First-principles data

formula & system & method & remark & result \\
\hline
HF$_{2}$⁻-mediated Si–N bond breaking in the SiF$_{3}$-N(SiH$_{3}$)$_{2}$ cluster model of silicon nitride in water & 3 further explicit waters, etchant at 1 mol/L, associative path & ωB97M-V/SMD//B3LYP-D4 & this method missed its lab check & electronic energy change from the isolated reactants to intermediate 3 (adduct) -150.1 kJ mol⁻¹; TS4 electronic energy relative to infinitely separated reactants (Si-N bond scission) -121.4 kJ mol⁻¹; electronic energy of the post-reactive complex measured from the reactants at infinite separation -152.6 kJ mol⁻¹ \\
one added water molecule (whole or as two hydroxyls) in amorphous InGaZnO4 of low density (4.75 g/cm³) & - & DD-PBE0 & a learned potential made the glass; not checked against measurements, and a related check on crystals missed & standard deviation over sites beside voids of the energy as two hydroxyls less that as the whole molecule 0.30 eV \\